Calculated properties

amorphous oxide of Ga and Zn in the atomic ratio 1:1, Ga atom (bonded to 4 O at 1.82 to 1.89 Å), quenched sample no. 8, free of defects; r²SCAN (remark: such values missed their lab check; a learned potential made the glass); ⁷¹Ga quadrupole coupling constant (C_Q) 18.5 MHz; quadrupole asymmetry parameter η 0.88
layered hexagonal (held flat) Al0.75Sc0.25N with O on 6.25% of the anion sites and compensating vacancies on 2.08% of the cation sites, clamped to the wurtzite phase's (0001) plane at +1% biaxial strain, one quasi-random Al35Sc12N45O3 cell; r2SCAN+rVV10; mean atomic charge of Al from Bader analysis 2.52 e; mean atomic charge of Sc from Bader analysis 1.87 e; mean atomic charge of N from Bader analysis -2.35 e; mean atomic charge of O from Bader analysis -1.61 e
amorphous In-Ga-Zn-O (In:Ga:Zn = 1:3:2), O atom (bonded to 2 Ga; 3.28 Å from the defect) at an O vacancy holding one H (charge +1; as H on metal; the missing O was bonded to 2 In and 1 Ga; nearest metals In at 1.9 Å, In at 2.1 Å, Ga at 2.8 Å, Zn at 3.3 Å and Ga at 3.4 Å); HSE06 on r2SCAN geometries (remark: such values missed their lab check; a learned potential made the glass); ¹⁷O NMR quadrupolar coupling parameter C_Q -5.26 MHz
interstitial O near the SiO2/Si(001) interface with 1.5% in-plane biaxial compression, 1.8 Å inside a-SiO2 from interface 1, Si coordination number 2 (q = -1) and 2 (q = -2); TASK (remark: one site in one model; shallow levels aren't counted; its rebonding leaves an atom further out short of a bond; the defect moves or rebonds away from this site; a lower state of another sort isn't counted); stable charge state throughout the Si band gap -1 e
bond-breaking step that turns adsorbed CH3CH2CCH into adsorbed CH3CH2CC plus hydrogen adatom on Co/Si-terminated CoSi2(110); harmonic transition-state theory on RPBE//rev-vdW-DF2; log10(kf/s⁻¹) at 200 °C -4.0; log10(kf/s⁻¹) at 300 °C -1.0; log10(kf/s⁻¹) at 400 °C 1.2; log₁₀(k_−1/s⁻¹), reverse step, per site with θ = 1 for each reacting adsorbate, T = 300 °C 6.1; log10 of the fraction of gas-phase collisions with the surface that lead to reaction at 300 °C -5.3
gaseous Fe(acac)2, name: bis(acetylacetonato)iron; G0W0@ωB97X-D3(BJ)//ωB97X-D3(BJ) (remark: not checked against measurements); electron binding energy of occupied level 1, numbered downward from the highest with degenerate levels taken together 7.1 eV; electron binding energy of occupied level 2, numbered downward from the highest with degenerate levels taken together 8.4 eV; electron binding energy of occupied level 3, numbered downward from the highest with degenerate levels taken together 8.6 eV; electron binding energy of occupied level 4, numbered downward from the highest with degenerate levels taken together 9.2 eV; electron binding energy of occupied level 5, numbered downward from the highest with degenerate levels taken together 9.9 eV; electron binding energy of occupied level 6, numbered downward from the highest with degenerate levels taken together 9.9 eV
lone Fe ad-atom on Cu(100); r2SCAN+rVV10 (remark: this method missed its lab check on barriers); Ed (hopping, easiest direction) 0.547 eV; activation barrier for atomic exchange between the adatom and the surface layer 0.826 eV
monoclinic hafnium dioxide, Nb_Hf-La_Hf complex, net charge 0 e; r²SCAN; O QTAIM charge (single atom, 3.0 Å from the defect centre, lower-valued of 2 site types there) -1.35 e; Bader charge of one O atom 3.0 Å from the defect center (higher value of the 2 types at that distance) -1.26 e; Bader effective charge of an individual O atom at a distance of 3.4 Å from the defect center -1.35 e; Bader effective charge of an individual O atom at a distance of 3.8 Å from the defect center -1.33 e; Bader effective charge of an individual O atom at a distance of 3.9 Å from the defect center -1.34 e; Bader effective charge of an individual O atom at a distance of 4.0 Å from the defect center -1.31 e